First-principles data

Formula	Space group	System	Functional	Remark	E$_{form}$ [eV]
GeSi$_{13}$	#5	neutral H interstitial, 56-atom supercell, Ge-rich conditions	HSE06	doubtful: it includes the strain energy of another functional's geometry	1.84
ZrTi$_3$Se$_8$	-	neutral Zr antisite on the Ti site in a sheet, pure-element reservoirs, 36-atom supercell	r2SCAN+rVV10	doubtful: it includes the strain energy of another functional's geometry	-0.77
Ba$_5$As$_2$	#2	neutral Ba-site vacancy (4-fold site), 28-atom supercell, As-rich conditions	SevenNet-l3i5 (machine-learned potential)	-	-0.71
SnSSe	#160	neutral native Se interstitial, pure-element reservoirs, 24-atom supercell	LDA	-	0.92
Pt7Ag	Fm-3m	neutral Pt vacancy (next to 12 Pt), 32-atom cell, Ag-rich	HSE06	doubtful: it includes the strain energy of another functional's geometry	1.47
MnAu$_9$Ag$_2$	#123	neutral Mn antisite on the Au site (site 3 of 4), pure-element reservoirs, 24-atom supercell	GGA-PBEsol	not the ground state	0.16
Co$_2$AgAl$_2$	#160	neutral Co-site vacancy (next to 6 Al and 6 Co), pure-element reservoirs, 35-atom supercell	GGA-PBEsol	-	1.19
Pb$_5$SnS$_6$	#12	neutral S antisite on the Pb site (site 1 of 3), pure-element reservoirs, 36-atom supercell	N12	doubtful: it includes the strain energy of another functional's geometry	1.67